PBEsol gives Y3IrO7 (#20) (remark: not the ground state) a calculated band gap of 0.00 eV. r2SCAN+rVV10 gives a nanosheet of ordered WSe0.5Te1.5 (#26) (2 ML) a cleavage energy of 0.38 J/m². PBEsol predicts that In2Al3O8 (#12) has a formation energy of -2.37 eV per atom. SevenNet-0 (machine-learned potential) gives Y3NiZn2Al3 (#189) (remark: without LO-TO splitting) a highest zone-center phonon of 290 cm⁻¹. rVV10 gives Bi3SbP4S4 (P1) an electron effective mass of 0.20 electron masses. r²SCAN predicts that Ta6MoW4Co (#44) has a density of 16.70 g/cm³, a mean distance to the nearest neighbour of 2.756 Å, a lattice constant a of 4.528 Å, a lattice constant b of 6.394 Å, a lattice constant c of 13.57 Å and a mean distance from Mo to its 8 nearest neighbours of 2.771 Å. HSE06 gives the (001) facet of Pt2Ni5Ga2 (#12) (11.0 Å thick film) a density of states within about 0.2 eV of the Fermi level of 0.688 states/eV per atom. BLYP gives Sb substituting for Mo (site 3 of 4) in TiMo7N8 (P-6m2) (14.3% Sb) a density of states within about 0.4 eV of the Fermi level of 0.359 states/eV per atom.